1. C5H5BrCuIN2 in P21/c, monoclinic: r²SCAN+rVV10 minimum Cu–I interatomic distance 2.60 angstrom
2. VTlCs2OF5 in I4mm, tetragonal: r²SCAN+U minimum V–O interatomic distance 1.64 angstrom, minimum V–F interatomic distance 1.94 angstrom, minimum Tl–F interatomic distance 2.63 angstrom, minimum Cs–F interatomic distance 3.19 angstrom
3. Cu3Ba in Pmmn, orthorhombic: r²SCAN shortest Cu–Cu bond length 2.46 angstrom, minimum Ba–Cu interatomic distance 3.07 angstrom
4. Ir2RhV3 in P4/mmm, tetragonal: r²SCAN minimum V–Ir interatomic distance 2.63 angstrom, minimum V–Rh interatomic distance 2.66 angstrom
5. In3Te4 in P-43m, cubic: r²SCAN+rVV10 minimum In–Te interatomic distance 2.86 angstrom
6. ScHfAs2 in I41/amd: r²SCAN minimum Hf–As interatomic distance 2.71 angstrom, minimum Sc–As interatomic distance 2.71 angstrom
7. PaCo2Rb2O6 in Cm, monoclinic: r²SCAN+U minimum Co–O interatomic distance 1.77 angstrom, minimum Pa–O interatomic distance 2.10 angstrom, minimum Rb–O interatomic distance 2.97 angstrom
8. Zr3Sn in Pm-3m: r²SCAN minimum Zr–Sn interatomic distance 3.16 angstrom, shortest Zr–Zr bond length 3.16 angstrom
9. Am2KCs2Si4O14 in Cmmm, orthorhombic: r²SCAN minimum Si–O interatomic distance 1.61 angstrom, minimum Am–O interatomic distance 2.10 angstrom, minimum K–O interatomic distance 2.85 angstrom, minimum Cs–O interatomic distance 3.22 angstrom
10. Rh3Na2O6 in C2/m, monoclinic: r²SCAN minimum Rh–O interatomic distance 2.03 angstrom, minimum Na–O interatomic distance 2.39 angstrom
11. Ag5HgSbO6 in P-31c: r²SCAN minimum Sb–O interatomic distance 2.01 angstrom, minimum Ag–O interatomic distance 2.11 angstrom, minimum Hg–O interatomic distance 2.39 angstrom
12. IrCaGe in P21/c, monoclinic: r²SCAN minimum Ir–Ge interatomic distance 2.40 angstrom, minimum Ca–Ir interatomic distance 2.98 angstrom
13. Cu3YSe3 in R-3, rhombohedral: r²SCAN minimum Cu–Se interatomic distance 2.41 angstrom, minimum Y–Se interatomic distance 2.86 angstrom
14. In2Au6Ti in C2/m, monoclinic: r²SCAN shortest Au–Au bond length 2.81 angstrom, minimum Au–In interatomic distance 2.83 angstrom, minimum Ti–Au interatomic distance 2.85 angstrom
15. Zn6PdHf2 in P-3m1, trigonal: r²SCAN minimum Pd–Zn interatomic distance 2.49 angstrom, minimum Hf–Zn interatomic distance 2.92 angstrom
16. Al5Cu2Ce in Immm, orthorhombic: r²SCAN minimum Cu–Al interatomic distance 2.37 angstrom, minimum Ce–Cu interatomic distance 3.19 angstrom
17. Sc2HCl3 in C2/m, monoclinic: r²SCAN+rVV10 minimum Sc–H interatomic distance 2.02 angstrom, minimum Sc–Cl interatomic distance 2.49 angstrom
18. Al6Pd4Sr in P-6m2, hexagonal: r²SCAN minimum Pd–Al interatomic distance 2.54 angstrom, minimum Sr–Pd interatomic distance 3.30 angstrom
19. TiZr3Si4 in Pm, monoclinic: r²SCAN shortest Si–Si bond length 2.44 angstrom, minimum Ti–Si interatomic distance 2.65 angstrom, minimum Zr–Si interatomic distance 2.68 angstrom
20. AgSe2Br in P21/c: r²SCAN+rVV10 shortest Se–Se bond length 2.33 angstrom, minimum Ag–Br interatomic distance 2.64 angstrom
21. Ba4Au3Ga in Pmm2: r²SCAN minimum Au–Ga interatomic distance 2.81 angstrom, shortest Au–Au bond length 3.04 angstrom, minimum Ba–Au interatomic distance 3.33 angstrom, minimum Ba–Ga interatomic distance 3.35 angstrom
22. ZnAg2 in I4/mmm, tetragonal: r²SCAN minimum Ag–Zn interatomic distance 2.74 angstrom
23. Ta2TiSi2 in P4/mbm, tetragonal: r²SCAN shortest Si–Si bond length 2.39 angstrom, minimum Ta–Si interatomic distance 2.57 angstrom, minimum Ti–Si interatomic distance 2.61 angstrom
24. GaInTi4C2 in P-6m2, hexagonal: r²SCAN minimum Ti–C interatomic distance 2.11 angstrom, minimum Ti–Ga interatomic distance 2.83 angstrom, minimum Ti–In interatomic distance 3.02 angstrom